When FeRb₂I₄ in P2₁ is calculated with HSE06, the calculated gap between filled and empty levels is 3.331 eV and the largest spin moment on one atom is 3.568 μB. When neutral sulfur on the tin site (S_Sn) (site 1 of 2) in SnPbSSe in Cm (calculated in a cell of 36 atoms) is calculated with PBEsol, the calculated gap between filled and empty levels is 0.000 eV. When an iodine substitutional on sulfur (I_S) in chalcopyrite copper indium sulfide in I4̄2d (substituted fraction x = 1/16) is calculated with r2SCAN, the calculated gap between filled and empty levels is 0.000 eV and the calculated widest gap near the Fermi level is 0.204 eV. Measurements on undoped CuInS2 (chalcopyrite, I-42d) find a band gap of 1.5 eV (298 K). When Cs substituting for Ba in BaW2O6 in C2/m (1 in 4) is calculated with HSE06, the calculated gap between filled and empty levels is 0.000 eV. When a nitrogen substitutional on oxygen (N_O) (site 4 of 4) in Ta₂ScYO₈ in C2 (substituted fraction x = 1/16) is calculated with HSE06, the calculated gap between filled and empty levels is 2.356 eV, the net spin moment of the cell is 1 μB and the largest spin moment on one atom is 0.540 μB. When a hydrogen substitutional on oxygen (H_O) (site 3 of 9) in Mo₂Cu₃O₉ in P1̄ (substituted fraction x = 1/18) is calculated with HISS, the calculated gap between filled and empty levels is 1.484 eV, the net spin moment of the cell is 5 μB and the largest spin moment on one atom is 0.772 μB. When a hafnium substitutional on copper (Hf_Cu) in anti-ReO3 copper nitride (substituted fraction x = 1/24) is calculated with optB86b-vdW, the calculated gap between filled and empty levels is 0.000 eV. We ran r2SCAN+rVV10 on Cd substituting for Mn in Sr3MnN3 in Cmcm (1 in 4) and found that its calculated gap between filled and empty levels is 0.000 eV. When a silicon substitutional on arsenic (Si_As) (site 3 of 4) in AlIn₇P₄As₄ in Pm (25% Si doping) is calculated with PBEsol, the calculated gap between filled and empty levels is 0.000 eV. We ran r2SCANh on a neutral vacant hydrogen site (Va_H) (site 2 of 2) in H₂CuSeO₅ in P1̄ (calculated in a cell of 36 atoms) and found that its calculated gap between filled and empty levels is 1.408 eV, its net spin moment of the cell is 3 μB and its largest spin moment on one atom is 0.884 μB. When a chlorine substitutional on oxygen (Cl_O) in hexalithium uranate (Li₆UO₆) in R3̄m (substituted fraction x = 1/24) is calculated with DD-r2SCANH, the calculated gap between filled and empty levels is 4.290 eV, the net spin moment of the cell is 1 μB and the largest spin moment on one atom is 1.107 μB. We ran CAM-B3LYP on a neutral vacant yttrium site (Va_Y) (site 4 of 4) in YAM (Y₄Al₂O₉) in P2₁/c (calculated in a cell of 60 atoms) and found that its calculated gap between filled and empty levels is 4.950 eV, its net spin moment of the cell is 3 μB and its largest spin moment on one atom is 0.872 μB.